Relaxed structures from a DFT study of interstitial O near the interface of HfO2 on Si(001)

They can include metastable forms and reference structures, such as a clean host or a free molecule. Learned potentials proposed many of the starting structures, and made any amorphous part.

A periodic cell (H4Hf39O91Si104), relaxed in HSE06:
238
Lattice="10.8885 0 0 0 10.8885 0 -0.3885 -0.5417 31.6355" pbc="T T T"
Si 7.328 8.027 0.174
O 1.432 9.351 0.174
O 1.209 4.111 0.302
Si 0.28 10.493 0.433
Si 5.36 10.602 0.388
Si 2.434 3.049 0.535
O 8.786 8.584 0.578
Si 5.785 4.822 0.742
Si 0.009 5.163 0.667
Si 2.435 8.182 0.716
Si 7.471 3.105 0.757
Si 1.309 1.307 1.7
Si 6.568 1.228 1.808
Si 9.523 9.471 1.768
Si 9.33 3.979 1.921
Si 6.604 6.659 1.924
Si 3.963 9.448 1.915
Si 3.973 4.002 1.976
Si 1.183 6.701 1.991
Si 10.755 2.56 3.147
Si 8.045 10.782 3.099
Si 2.596 -0.019 3.197
Si 5.255 2.552 3.278
Si 2.615 5.384 3.293
Si 8.076 5.423 3.283
Si 5.286 8.058 3.264
Si 10.715 8.097 3.274
Si 9.381 1.24 4.529
Si 1.21 3.965 4.544
Si 6.699 9.444 4.534
Si 6.657 3.997 4.554
Si 1.22 9.486 4.562
Si 3.915 1.256 4.658
Si 3.927 6.744 4.655
Si 9.407 6.747 4.664
Si 10.725 -0.084 5.93
Si 8.032 2.629 5.896
Si 5.3 5.348 5.95
Si 10.775 5.341 5.941
Si 5.326 10.777 5.931
Si 2.552 2.646 5.959
Si 2.554 8.118 5.954
Si 8.017 8.111 5.956
Si 1.185 1.286 7.292
Si 6.667 1.28 7.286
Si 3.923 4.005 7.317
Si 9.385 3.992 7.268
Si 1.216 6.725 7.314
Si 6.655 6.737 7.289
Si 3.944 9.447 7.294
Si 9.374 9.457 7.319
Si 2.571 -0.07 8.618
Si 10.731 2.654 8.649
Si 8.034 5.374 8.61
Si 8.011 -0.071 8.675
Si 5.297 2.635 8.654
Si 2.576 5.374 8.686
Si 5.282 8.079 8.65
Si 10.728 8.083 8.666
Si 3.901 1.278 10.002
Si 9.378 1.31 10.013
Si 1.193 4.004 10.031
Si 6.672 4.038 9.97
Si 3.948 6.734 10.039
Si 9.366 6.71 10.017
Si 6.619 9.448 10.018
Si 1.228 9.461 9.985
Si -0.117 -0.048 11.332
Si 8.03 2.712 11.338
Si 5.238 -0.078 11.373
Si 2.556 2.634 11.383
Si 5.318 5.355 11.37
Si 10.733 5.372 11.398
Si 7.959 8.046 11.351
Si 2.575 8.114 11.36
Si 6.589 1.393 12.614
Si 9.362 9.457 12.573
Si 3.943 3.995 12.71
Si 1.246 6.74 12.715
Si 1.204 1.288 12.783
Si 9.372 4.026 12.785
Si 6.632 6.694 12.794
Si 3.889 9.451 12.782
Si 7.992 0.008 13.791
Si 10.695 8.121 13.947
Si 5.277 2.666 14.116
Si 2.649 5.38 14.071
Si 5.227 8.05 14.127
Si 2.548 -0.063 14.184
Si -0.119 2.692 14.151
Si 8.002 5.342 14.192
Si 6.679 9.569 15.14
Si 9.244 1.287 15.277
Si 9.464 6.75 15.396
Si 1.116 9.394 15.422
Si 3.963 1.285 15.544
Si 1.309 4.071 15.491
Si 6.591 4.003 15.588
Si 3.92 6.689 15.608
Si 8.112 8.33 16.428
Si 1.983 7.583 16.629
Si 10.32 10.577 16.557
Si 5.549 -0.027 16.731
Si 7.686 2.271 16.748
Si 0.329 5.842 16.692
Si 2.905 2.946 16.864
Si 5.134 5.186 17.087
O 9.173 9.47 17.195
O 6.642 1.09 17.287
O 6.975 7.65 17.322
O 4.022 3.999 17.54
H 8.39 2.807 17.937
O 10.567 0.416 18.013
H 2.187 7.998 18.033
O 4.991 9.902 17.953
O 2.315 2.311 18.243
O -0.042 5.407 18.198
O 5.708 5.755 18.509
Hf 5.96 8.013 19.018
Hf 9.196 10.253 19.311
Hf 0.974 1.415 19.449
O 7.697 8.992 19.398
O 1.661 10.321 19.539
O 3.897 7.925 19.567
Hf 3.668 10.032 19.713
O 10.554 2.855 19.777
O 8.056 0.92 19.895
O 4.31 1.097 19.932
O 8.568 6.163 19.857
Hf 10.099 4.874 19.955
O 5.953 3.034 20.055
Hf 3.92 3.203 20.214
O 10.086 8.778 20.314
O 2.467 4.596 20.476
Hf 6.817 4.975 20.458
O 8.49 3.792 20.642
O 5.48 9.771 20.618
O 6.502 7.136 20.722
O 10.466 0.405 20.772
Hf 6.22 0.946 20.793
O 2.069 2.016 21.047
O 4.799 5.086 21.055
Hf 3.324 6.654 21.135
Hf 8.357 7.874 21.171
Hf 9.189 2.033 21.381
O 0.324 5.314 21.533
Hf 0.836 9.614 21.477
O 1.504 7.682 21.569
O 2.926 10.11 21.634
O 7.63 9.915 21.878
O 7.299 1.964 22.214
O 4.02 2.917 22.237
Hf 1.637 3.854 22.274
O 4.414 7.709 22.306
O 9.128 6.39 22.426
O -0.249 2.864 22.55
O 6.892 4.944 22.502
O 5.211 0.506 22.646
Hf 3.168 0.912 22.739
Hf 5.689 9.162 22.735
O 3.015 5.478 22.924
O 10.185 8.777 22.863
Hf 0.15 6.81 22.997
Hf 4.989 4.563 23.22
O 7.4 7.992 23.229
O 1.054 -0.188 23.257
O 9.213 0.806 23.42
O 2.012 2.316 23.665
Hf 8.604 9.79 23.719
Hf 7.845 6.03 24.02
Hf 0.19 1.539 24.094
Hf 6.79 1.534 24.144
O 0.85 5.091 24.063
O 1.616 7.783 24.334
O 5.902 3.268 24.439
O 6.684 10.408 24.397
O 3.262 -0.154 24.51
O 5.742 6.03 24.474
O 4.935 8.683 24.704
O 9.935 6.692 24.848
Hf 2.588 6.046 24.951
O 3.676 4.331 25.093
O 8.546 4.464 25.273
Hf 1.613 9.637 25.252
O 0.238 2.918 25.549
O 5.174 1.362 25.677
O 8.823 9.663 25.722
O 0.707 0.47 25.796
O 7.986 1.572 25.813
Hf 10.53 4.866 25.793
O 7.656 7.118 25.797
Hf 4.724 10.327 25.898
Hf 5.669 7.317 26.006
Hf 4.45 3.087 26.394
O 3.664 6.916 26.442
O 1.432 5.727 26.573
Hf 9.406 7.817 26.569
O 0.308 8.801 26.701
O 2.994 9.561 26.775
Hf 7.843 3.333 26.945
O 6.004 4.229 26.974
O 6.158 9.221 27.026
Hf 8.015 -0.104 27.344
O 2.553 2.746 27.325
Hf 0.51 1.891 27.365
O 9.836 3.458 27.408
O 9.917 6.057 27.536
O 9.816 0.556 27.888
O 4.485 0.301 27.976
O 6.09 6.772 27.961
O 7.132 1.714 28.098
Hf 2.459 6.751 28.144
O 8.908 8.94 28.228
O 1.416 0.272 28.556
O 3.774 5.321 28.648
O 4.75 2.941 28.744
Hf -0.102 9.764 28.702
O 7.869 4.364 28.799
Hf 3.048 9.988 28.8
Hf 10.234 4.7 29.044
Hf 5.952 5.018 28.971
O 1.577 8.513 28.981
O 0.628 3.038 29.094
O 4.18 8.311 29.072
Hf 6.149 8.467 29.072
O 6.877 -0.491 29.173
Hf 2.622 3.649 29.151
O 1.315 5.426 29.205
Hf 5.633 1.174 29.286
O 6.885 6.898 30.3
O 4.397 -0.143 30.623
O 10.27 10.247 30.573
O 2.815 2.422 30.747
O 5.231 4.654 30.822
H 7.301 2.251 30.913
O 9.834 5.134 30.936
H 2.708 6.962 31.204
O 5.991 8.851 31.455

A periodic cell (H4Hf39O91Si104, charge +1, net moment 1 μB), relaxed in HSE06:
238
Lattice="10.8885 0 0 0 10.8885 0 -0.3885 -0.5417 31.6355" pbc="T T T"
Si 7.332 8.028 0.173
O 1.432 9.35 0.178
O 1.21 4.112 0.309
Si 0.282 10.492 0.431
Si 5.364 10.603 0.387
Si 2.435 3.05 0.532
O 8.789 8.581 0.587
Si 5.788 4.82 0.74
Si 0.008 5.163 0.665
Si 2.437 8.181 0.713
Si 7.475 3.105 0.755
Si 1.311 1.307 1.696
Si 6.571 1.229 1.807
Si 9.527 9.473 1.768
Si 9.33 3.98 1.921
Si 6.606 6.658 1.921
Si 3.965 9.449 1.912
Si 3.976 4.002 1.974
Si 1.184 6.702 1.988
Si 10.757 2.56 3.143
Si 8.047 10.783 3.099
Si 2.598 -0.017 3.192
Si 5.259 2.554 3.274
Si 2.617 5.384 3.288
Si 8.078 5.424 3.28
Si 5.288 8.058 3.259
Si 10.72 8.098 3.273
Si 9.382 1.243 4.523
Si 1.211 3.966 4.535
Si 6.658 3.999 4.549
Si 6.699 9.445 4.528
Si 3.927 6.746 4.648
Si 1.222 9.489 4.556
Si 3.916 1.258 4.651
Si 9.408 6.75 4.658
Si 10.726 -0.082 5.927
Si 8.033 2.631 5.893
Si 5.3 5.349 5.945
Si 10.776 5.341 5.935
Si 2.555 8.12 5.95
Si 5.326 10.779 5.926
Si 2.553 2.648 5.953
Si 8.017 8.112 5.953
Si 1.184 1.29 7.284
Si 6.665 1.282 7.277
Si 3.921 4.009 7.307
Si 9.385 3.995 7.26
Si 1.214 6.728 7.304
Si 6.653 6.739 7.28
Si 3.943 9.451 7.285
Si 9.373 9.461 7.311
Si 2.57 -0.067 8.615
Si 5.295 2.638 8.649
Si 10.731 2.657 8.646
Si 8.032 5.375 8.607
Si 5.282 8.082 8.646
Si 8.009 -0.067 8.673
Si 2.574 5.376 8.682
Si 10.727 8.086 8.662
Si 3.898 1.286 9.992
Si 9.375 1.315 10.003
Si 1.19 4.009 10.023
Si 6.666 4.042 9.961
Si 3.944 6.739 10.026
Si 9.363 6.715 10.008
Si 1.223 9.466 9.975
Si 6.615 9.453 10.009
Si -0.121 -0.042 11.33
Si 8.027 2.715 11.338
Si 5.234 -0.074 11.373
Si 2.553 2.637 11.386
Si 5.314 5.361 11.367
Si 10.728 5.375 11.399
Si 2.57 8.117 11.356
Si 7.955 8.051 11.353
Si 6.581 1.399 12.604
Si 9.361 9.46 12.567
Si 3.941 4.002 12.7
Si 1.244 6.743 12.705
Si 1.198 1.292 12.776
Si 9.365 4.032 12.778
Si 6.628 6.699 12.787
Si 3.88 9.457 12.772
Si 7.99 0.012 13.803
Si 10.693 8.126 13.954
Si 5.28 2.673 14.12
Si 2.645 5.385 14.075
Si 5.217 8.054 14.128
Si 2.541 -0.062 14.185
Si -0.128 2.695 14.15
Si 7.992 5.346 14.195
Si 6.66 9.577 15.128
Si 9.239 1.298 15.283
Si 9.454 6.754 15.387
Si 1.111 9.399 15.427
Si 3.957 1.292 15.523
Si 1.294 4.077 15.476
Si 6.587 4.012 15.59
Si 3.912 6.698 15.606
Si 8.097 8.339 16.443
Si 1.98 7.593 16.638
Si 10.311 10.583 16.567
Si 5.54 -0.02 16.742
Si 0.322 5.85 16.702
Si 7.681 2.282 16.762
Si 2.891 2.949 16.861
Si 5.124 5.193 17.093
O 9.159 9.474 17.183
O 6.633 1.099 17.277
O 6.95 7.656 17.311
O 4.007 4.005 17.509
O 4.977 9.908 17.942
O 10.557 0.413 18.019
H 8.379 2.812 17.955
H 2.193 8.002 18.042
O 2.29 2.294 18.212
O -0.045 5.402 18.198
O 5.694 5.759 18.509
Hf 5.954 8.01 19.041
Hf 9.195 10.253 19.327
O 7.702 8.982 19.389
Hf 0.976 1.416 19.462
O 1.656 10.318 19.537
O 3.893 7.924 19.566
Hf 3.662 10.033 19.722
O 10.552 2.852 19.774
O 8.055 0.922 19.891
O 4.317 1.094 19.925
O 8.565 6.154 19.852
Hf 10.097 4.869 19.968
O 5.963 3.033 20.053
Hf 3.934 3.2 20.253
O 10.09 8.772 20.314
O 2.475 4.59 20.482
Hf 6.824 4.965 20.477
O 5.487 9.757 20.604
O 8.497 3.788 20.662
O 6.505 7.129 20.73
O 10.466 0.402 20.776
Hf 6.223 0.933 20.797
O 2.079 2.017 21.048
O 4.805 5.079 21.068
Hf 3.323 6.648 21.144
Hf 8.364 7.87 21.178
Hf 9.189 2.025 21.395
O 0.329 5.313 21.535
Hf 0.836 9.608 21.483
O 1.508 7.678 21.573
O 2.927 10.105 21.634
O 7.641 9.909 21.866
O 7.295 1.954 22.218
O 4.035 2.903 22.257
Hf 1.635 3.854 22.285
O 4.415 7.709 22.305
O 9.131 6.384 22.423
O 6.898 4.936 22.513
O 5.208 0.484 22.641
O -0.246 2.861 22.551
Hf 5.693 9.155 22.741
Hf 3.166 0.9 22.755
O 3.018 5.474 22.93
O 10.188 8.773 22.861
Hf 0.152 6.807 23.003
Hf 4.995 4.561 23.238
O 7.407 7.992 23.228
O 1.06 -0.188 23.255
O 9.218 0.805 23.415
O 2.013 2.314 23.667
Hf 8.607 9.79 23.723
Hf 7.851 6.029 24.027
Hf 0.192 1.536 24.101
O 0.852 5.087 24.064
Hf 6.792 1.532 24.153
O 1.616 7.779 24.337
O 6.693 10.404 24.392
O 3.261 -0.161 24.517
O 5.914 3.269 24.453
O 5.748 6.033 24.476
O 4.94 8.683 24.705
O 9.935 6.689 24.848
Hf 2.59 6.044 24.958
O 3.681 4.329 25.097
O 8.549 4.463 25.274
Hf 1.612 9.63 25.262
O 0.242 2.915 25.552
O 5.172 1.357 25.672
O 8.832 9.662 25.722
O 0.707 0.465 25.798
O 7.992 1.568 25.813
Hf 10.532 4.861 25.796
O 7.658 7.118 25.799
Hf 4.724 10.323 25.904
Hf 5.671 7.316 26.01
Hf 4.452 3.082 26.4
O 3.665 6.915 26.445
O 1.434 5.724 26.576
Hf 9.407 7.814 26.574
O 0.312 8.794 26.709
O 2.996 9.556 26.781
Hf 7.844 3.333 26.945
O 6.005 4.229 26.977
O 6.162 9.22 27.026
Hf 8.019 -0.105 27.346
O 2.554 2.745 27.327
Hf 0.512 1.888 27.37
O 9.838 3.455 27.409
O 9.918 6.053 27.536
O 9.819 0.554 27.892
O 4.485 0.301 27.976
O 6.093 6.771 27.963
O 7.132 1.713 28.095
Hf 2.457 6.75 28.147
O 8.908 8.938 28.23
O 1.417 0.27 28.559
O 4.752 2.942 28.744
O 3.773 5.322 28.653
Hf -0.099 9.762 28.704
O 7.871 4.363 28.8
Hf 3.05 9.987 28.805
Hf 10.231 4.697 29.045
Hf 5.952 5.016 28.968
O 1.581 8.512 28.989
O 0.628 3.037 29.098
Hf 2.621 3.651 29.149
O 4.188 8.315 29.081
Hf 6.155 8.467 29.072
O 6.879 -0.49 29.175
O 1.313 5.426 29.207
Hf 5.635 1.174 29.283
O 6.891 6.899 30.302
O 4.4 -0.139 30.628
O 10.268 10.247 30.575
O 2.818 2.424 30.748
O 5.235 4.654 30.823
H 7.313 2.251 30.914
O 9.83 5.134 30.938
H 2.712 6.959 31.204
O 5.997 8.853 31.462

A periodic cell (H8Hf78O181Si208), relaxed in HSE06:
475
Lattice="10.8885 10.8885 0 -10.8885 10.8885 0 -0.3885 -0.5417 31.6355" pbc="T T T"
Si 7.318 8.045 0.179
O 1.327 9.345 0.199
O 1.452 20.264 0.152
O 1.197 4.12 0.316
O 1.198 15.024 0.293
Si -3.234 8.384 0.394
Si 0.159 10.475 0.421
Si 5.34 10.615 0.387
Si 0.291 21.395 0.414
Si 2.429 3.068 0.549
Si -5.485 10.724 0.455
Si 2.409 13.948 0.538
O -2.118 19.498 0.591
Si -0.01 5.164 0.671
Si 2.376 8.204 0.713
Si 7.453 14.041 0.734
Si -5.115 15.738 0.747
Si 5.842 15.837 0.724
Si -0.001 16.081 0.657
Si 2.461 19.103 0.705
Si -3.425 14.036 0.782
Si 1.306 1.32 1.698
Si -1.55 9.463 1.716
Si 1.239 12.195 1.685
Si 6.553 12.153 1.784
Si -1.362 20.393 1.759
Si -1.578 3.995 1.929
Si 6.584 6.686 1.927
Si -4.171 6.774 1.889
Si -6.907 9.494 1.902
Si 3.919 9.473 1.898
Si -4.326 12.204 1.897
Si -1.565 14.914 1.93
Si 3.991 14.956 1.923
Si 3.96 4.042 1.986
Si 1.142 6.72 1.991
Si 1.185 17.629 1.968
Si -0.14 2.578 3.146
Si -2.851 10.846 3.146
Si 8.039 10.82 3.084
Si -5.57 8.101 3.243
Si -0.254 8.133 3.219
Si -8.29 10.891 3.199
Si 2.551 10.894 3.184
Si -0.149 13.486 3.156
Si 5.241 13.487 3.249
Si -2.825 5.446 3.293
Si 2.59 5.419 3.298
Si 5.259 8.094 3.253
Si -5.649 13.517 3.329
Si -2.826 16.35 3.291
Si 2.617 16.306 3.27
Si -0.169 19.019 3.267
Si 1.196 3.99 4.543
Si -4.198 9.489 4.548
Si 1.164 9.506 4.526
Si 6.684 9.48 4.513
Si 9.372 12.154 4.526
Si 1.212 14.891 4.53
Si 6.641 14.908 4.549
Si -1.513 12.181 4.555
Si 3.892 12.182 4.624
Si -4.24 14.943 4.586
Si 3.939 17.669 4.625
Si 1.221 20.404 4.56
Si -1.499 6.777 4.663
Si 3.906 6.781 4.654
Si -6.989 12.18 4.668
Si -1.486 17.676 4.659
Si -0.123 5.374 5.936
Si 8.002 8.149 5.946
Si 2.516 8.154 5.936
Si -5.573 10.815 5.943
Si -0.174 10.835 5.935
Si 5.307 10.816 5.907
Si 10.717 10.83 5.928
Si 8.02 13.544 5.892
Si -2.868 13.562 5.917
Si -0.117 16.263 5.932
Si 5.29 16.265 5.941
Si 2.561 19.031 5.942
Si 2.534 2.677 5.968
Si 5.283 5.397 5.965
Si -2.886 8.142 5.961
Si 2.542 13.566 5.95
Si 1.17 1.313 7.295
Si -1.515 4.022 7.261
Si 3.911 4.037 7.319
Si -4.245 6.762 7.286
Si 1.205 6.753 7.311
Si 6.646 6.78 7.292
Si -6.952 9.474 7.295
Si -1.524 9.486 7.32
Si 3.923 9.482 7.271
Si 9.364 9.486 7.313
Si -4.231 12.202 7.294
Si 1.18 12.203 7.288
Si 6.652 12.193 7.274
Si -1.504 14.92 7.273
Si 3.915 14.923 7.308
Si 1.217 17.642 7.303
Si -0.173 2.682 8.649
Si -2.866 5.4 8.609
Si 5.264 8.118 8.644
Si -8.329 10.843 8.619
Si 2.564 10.847 8.617
Si -0.164 13.569 8.65
Si 5.287 13.551 8.648
Si -2.863 16.299 8.612
Si 2.565 5.404 8.689
Si -5.615 8.104 8.653
Si -0.17 8.11 8.666
Si -2.886 10.845 8.68
Si 7.998 10.845 8.67
Si -5.603 13.555 8.659
Si 2.568 16.288 8.683
Si -0.166 18.998 8.657
Si -1.524 1.335 10.01
Si 1.183 4.029 10.028
Si -4.226 4.061 9.966
Si -1.531 6.735 10.014
Si -6.949 6.756 10.037
Si 3.94 6.763 10.035
Si -9.671 9.484 9.982
Si -4.277 9.472 10.017
Si 1.221 9.486 9.981
Si 6.607 9.478 10.013
Si -6.996 12.192 10.001
Si -1.517 12.224 10.013
Si 3.897 12.194 9.999
Si 1.189 14.917 10.029
Si -4.224 14.956 9.969
Si -1.526 17.629 10.015
Si -0.129 -0.026 11.329
Si -2.87 2.735 11.339
Si 7.951 8.074 11.348
Si -0.125 10.862 11.332
Si -2.867 13.625 11.339
Si 2.546 2.658 11.383
Si -5.579 5.375 11.371
Si -0.164 5.394 11.398
Si 5.309 5.381 11.371
Si -8.323 8.135 11.36
Si -2.935 8.07 11.353
Si 2.566 8.138 11.361
Si -5.659 10.834 11.372
Si 5.232 10.838 11.373
Si 2.55 13.546 11.384
Si -0.161 16.284 11.398
Si -1.53 9.476 12.575
Si 9.355 9.478 12.575
Si -4.306 12.301 12.611
Si 6.582 12.303 12.616
Si 3.937 4.014 12.706
Si 1.242 6.756 12.713
Si 3.939 14.901 12.71
Si 1.243 17.645 12.715
Si 1.194 1.308 12.779
Si -1.524 4.046 12.782
Si -4.261 6.714 12.792
Si 6.629 6.718 12.791
Si -7.006 9.472 12.779
Si 3.884 9.475 12.78
Si 1.198 12.197 12.78
Si -1.522 14.936 12.783
Si -2.903 10.915 13.791
Si 7.987 10.918 13.795
Si -0.197 8.135 13.946
Si -0.197 19.026 13.945
Si 2.643 5.394 14.075
Si -5.668 8.069 14.126
Si 5.222 8.073 14.126
Si -5.618 13.571 14.115
Si 5.272 13.572 14.12
Si 2.646 16.283 14.078
Si -0.128 2.71 14.152
Si -2.892 5.36 14.193
Si -8.348 10.845 14.182
Si 2.543 10.846 14.184
Si -0.126 13.6 14.152
Si -2.891 16.25 14.192
Si -4.217 9.585 15.137
Si 6.673 9.587 15.139
Si -1.648 1.308 15.282
Si -1.649 12.196 15.277
Si -1.427 6.763 15.394
Si -9.775 9.412 15.418
Si 1.115 9.409 15.416
Si -1.426 17.653 15.393
Si 1.3 4.084 15.495
Si -6.931 12.186 15.541
Si 3.96 12.187 15.544
Si 1.303 14.973 15.495
Si -4.299 4.019 15.586
Si -6.968 6.706 15.611
Si 3.918 6.707 15.605
Si -4.3 14.907 15.581
Si -2.784 8.342 16.424
Si 8.108 8.344 16.424
Si -0.572 10.59 16.548
Si 1.982 7.601 16.629
Si 10.316 10.592 16.557
Si 1.983 18.492 16.628
Si 0.324 5.856 16.697
Si -5.344 10.871 16.732
Si 5.547 10.874 16.734
Si -3.211 13.173 16.75
Si 0.327 16.747 16.694
Si 7.679 13.175 16.755
Si 2.9 2.957 16.868
Si 2.905 13.848 16.869
Si 5.13 5.196 17.083
Si 5.137 16.085 17.093
O -1.721 9.483 17.189
O 9.168 9.485 17.193
O -3.912 7.659 17.328
O 6.974 7.653 17.316
O -4.255 11.993 17.288
O 6.635 11.995 17.294
O 4.019 4.011 17.536
O 4.026 14.897 17.546
H -2.511 2.825 17.946
H -2.511 13.711 17.94
O -0.315 0.419 18.017
H 2.191 8.022 18.031
O -5.895 9.907 17.953
O 4.992 9.908 17.953
O -0.311 11.304 18.007
H 2.188 18.915 18.03
O -0.043 5.413 18.203
O -0.039 16.304 18.2
O 2.325 2.317 18.253
O 2.328 13.206 18.251
O -5.17 5.756 18.516
O 5.709 5.76 18.506
Hf -4.92 8.007 19.031
Hf 5.963 8.009 19.015
Hf -1.677 10.239 19.3
Hf 9.203 10.249 19.311
O -3.181 8.984 19.411
O 7.704 8.987 19.392
Hf 0.981 12.297 19.443
Hf 0.983 1.409 19.452
O -9.222 10.316 19.537
O 1.667 10.312 19.535
O -6.986 7.911 19.567
O 3.9 7.919 19.569
Hf -7.218 10.019 19.706
Hf 3.674 10.025 19.709
O -0.327 2.848 19.785
O -0.33 13.736 19.767
O -2.321 17.042 19.844
O -2.317 6.156 19.864
O -2.824 11.787 19.888
O 8.067 11.807 19.894
O -6.571 11.969 19.935
O 4.317 11.978 19.939
Hf -0.784 4.865 19.959
O -4.933 13.915 20.04
Hf -0.786 15.756 19.951
O 5.962 13.915 20.063
Hf -6.961 14.076 20.217
Hf 3.927 14.083 20.21
O -0.794 8.763 20.306
O -0.793 19.658 20.306
Hf -4.071 15.853 20.443
O 2.47 4.579 20.485
Hf -4.063 4.968 20.469
O 2.477 15.479 20.474
O -5.41 9.747 20.617
O 5.488 9.763 20.617
O -2.396 14.672 20.631
O -2.39 3.786 20.66
O -4.379 7.129 20.737
O 6.506 7.132 20.717
O -0.412 0.396 20.775
O -0.416 11.282 20.762
Hf -4.661 11.802 20.783
Hf 6.232 11.827 20.79
O 2.072 12.892 21.044
O 2.079 2.001 21.055
O 4.802 5.076 21.052
Hf 3.328 6.643 21.137
O 4.807 15.967 21.056
Hf 3.329 17.529 21.128
Hf -2.52 7.863 21.18
Hf -2.523 18.752 21.157
Hf -1.685 2.022 21.39
Hf -1.696 12.912 21.366
O 0.326 5.298 21.54
Hf -10.044 9.604 21.476
Hf 0.84 9.597 21.467
O 0.335 16.188 21.526
O 1.504 7.666 21.575
O -7.954 10.096 21.629
O 2.93 10.097 21.63
O 1.513 18.559 21.564
O -3.286 9.903 21.894
O 7.648 9.903 21.867
O -3.59 12.844 22.191
O 7.312 12.835 22.218
O -6.85 13.786 22.242
O 4.01 13.805 22.234
Hf 1.644 3.837 22.28
O -6.476 7.691 22.32
O 4.418 7.699 22.305
Hf 1.647 14.726 22.272
O -1.769 6.371 22.435
O -1.748 17.269 22.408
O -4.001 4.942 22.518
O -0.243 13.739 22.537
O -3.991 15.831 22.485
O -0.232 2.844 22.562
O -5.662 11.377 22.644
O 5.219 11.385 22.646
Hf 5.702 9.147 22.728
Hf -7.709 11.779 22.743
Hf 3.176 11.785 22.732
O -0.722 8.757 22.847
Hf -5.203 9.134 22.759
O 3.022 5.463 22.928
O 3.021 16.361 22.921
O -0.687 19.653 22.856
Hf 0.142 6.789 23.001
Hf 0.16 17.684 22.986
O 7.412 7.98 23.216
O 1.049 10.671 23.249
Hf -5.887 15.44 23.216
Hf 4.99 15.449 23.223
O -3.486 7.98 23.253
O -9.808 10.683 23.263
O -1.674 11.677 23.39
O 9.237 11.674 23.417
O 2.03 2.295 23.674
Hf -2.286 9.779 23.716
Hf 8.62 9.776 23.712
O 2.015 13.177 23.66
Hf -3.059 6.021 24.04
Hf -3.04 16.915 23.999
Hf 0.21 1.514 24.104
O 0.849 5.072 24.067
Hf -4.121 12.414 24.108
Hf 0.188 12.403 24.071
Hf 6.786 12.393 24.138
O 0.862 15.965 24.05
O 1.605 7.761 24.338
O 1.636 18.655 24.334
O -4.223 10.395 24.431
O 6.7 10.379 24.38
O 5.871 14.115 24.414
O -4.933 14.169 24.435
O -5.158 6.007 24.528
O 5.748 6.023 24.462
O -7.579 10.672 24.494
O 3.258 10.705 24.503
O 4.946 8.661 24.703
O -5.919 8.617 24.755
O -0.945 17.569 24.833
O -0.967 6.67 24.851
Hf 2.605 16.923 24.939
Hf 2.59 6.026 24.953
O 3.684 4.309 25.092
O 3.646 15.18 25.075
Hf 1.606 9.617 25.246
O -2.342 15.342 25.225
O -2.344 4.436 25.268
Hf -9.225 9.614 25.261
O 0.237 13.784 25.525
O 0.249 2.891 25.563
O -5.746 12.256 25.625
O -2.051 9.636 25.704
O 8.849 9.645 25.717
O 5.168 12.209 25.659
Hf -0.359 4.84 25.795
O -3.243 7.065 25.848
O -10.135 11.331 25.803
O 0.686 11.33 25.778
O -2.903 12.446 25.766
O 7.986 12.427 25.807
Hf -0.373 15.725 25.762
O -3.223 17.99 25.795
Hf -6.101 10.307 25.894
Hf 4.718 10.291 25.899
Hf 5.678 7.292 26.007
Hf -5.215 7.285 26.106
O 3.663 6.905 26.438
Hf 4.412 13.922 26.353
Hf -6.454 13.955 26.406
O -7.23 6.856 26.486
O 1.411 16.579 26.54
O 1.432 5.709 26.572
Hf -1.485 7.795 26.571
Hf -1.466 18.69 26.562
O 0.305 8.776 26.712
O 0.353 19.641 26.712
O -7.822 9.514 26.778
O 2.983 9.547 26.776
Hf -3.042 3.301 26.931
O -4.919 4.168 26.911
Hf -3.078 14.215 26.88
O -4.665 9.215 27.047
O 6.161 9.199 27.026
O -4.906 15.129 26.958
O 2.558 2.742 27.339
Hf -2.892 10.793 27.299
Hf 0.472 12.749 27.339
O 2.529 13.59 27.321
Hf 0.536 1.865 27.381
O -1.057 3.434 27.412
Hf 8.046 10.752 27.352
O -1.091 14.313 27.359
O -0.972 6.034 27.532
O -0.982 16.913 27.515
O -1.036 0.528 27.884
O -1.087 11.421 27.861
O 6.082 6.759 27.967
O -6.375 11.217 27.956
O 4.482 11.175 27.97
O -3.772 12.623 28.033
O -4.773 6.745 28.121
Hf 2.45 6.756 28.142
O 7.143 12.567 28.093
Hf 2.346 17.549 28.111
O -2.017 8.921 28.217
O 8.952 8.93 28.218
O 1.394 11.146 28.545
O -9.42 11.128 28.557
O 3.762 5.336 28.66
Hf -0.123 9.751 28.694
O -6.13 13.861 28.749
O 3.693 16.159 28.653
Hf -0.038 20.634 28.694
O -3.07 4.332 28.767
Hf -7.74 9.934 28.791
Hf 3.03 9.987 28.801
O 4.75 13.813 28.777
O -3.019 15.245 28.772
Hf -5.023 4.891 28.89
Hf -0.659 4.687 29.045
O -9.22 8.462 28.968
O 1.562 8.514 28.995
Hf -0.761 15.538 29.025
Hf -4.956 15.887 28.963
O 0.628 3.03 29.097
O 4.154 8.3 29.063
Hf 6.124 8.452 29.077
O 0.555 13.88 29.077
Hf 2.537 14.492 29.141
Hf 2.614 3.662 29.162
O 1.301 5.426 29.203
Hf -4.488 8.501 29.175
O 6.886 10.367 29.176
O -3.943 10.472 29.175
O 1.234 16.254 29.187
O -6.466 8.488 29.276
Hf 5.644 12.027 29.279
Hf -5.243 12.084 29.283
O 6.89 6.915 30.305
O -3.382 7.378 30.503
O -0.679 10.245 30.544
O 10.29 10.244 30.547
O 4.383 10.74 30.606
O -6.396 10.906 30.696
O 2.775 13.295 30.741
O -5.528 4.842 30.808
O -8.079 13.35 30.761
O -5.657 15.561 30.823
O -1.067 5.119 30.93
H -3.608 13.148 30.942
H 7.296 13.189 30.891
O -1.088 16.015 30.923
H 2.642 7.001 31.187
H 2.729 17.869 31.198
O 5.965 8.857 31.458
O -4.76 9.037 31.613
